First-principles data

At the LDA level, TiZr₂N₃ (Immm, #71) (remark: doubtful: it includes the strain energy of another functional's geometry) shows an enthalpy of mixing ΔH_mix from the Fm-3m end members ZrN and TiN of 58.06 meV/atom.